Computed values

Task: estimate the PBE result for monoclinic Sc9Al9S2N16 (space group Cm) (mid pair).
Answer: shortest distance between the two S atoms 3.850 Å

Task: estimate the PBEsol result for monoclinic Si8Ge7S (space group Cm) (mid pair).
Answer: shortest distance between the two S atoms 3.999 Å